First-principles data

compound  symmetry  theory  result
C2MnY2  C2/m, No. 12  DFT-r2SCAN  elastic stiffness C46 -6.7 GPa
PtF4  P212121  DFT-r2SCAN  SOC-corrected cohesive energy 3.15 eV per atom
blödite-type Na2Zn(SO4)2·4H2O  -  DFT-r2SCAN  bandgap (r2SCAN, SOC not included) 5.63 eV
Au13Ga5  Pm, No. 6  DFT-r2SCAN  plasma frequency 5.62 eV; rms electron group velocity at EF 9.46 ×10⁵ m/s; ρ0 × λ 15.7 ×10⁻¹⁶ Ω m²; min. plasma freq. 4.90 eV; maximum Drude plasma frequency 6.13 eV; electrical resistivity times electron mean free path (ρ·λ) for transport along the best axis 14.5 ×10⁻¹⁶ Ω m²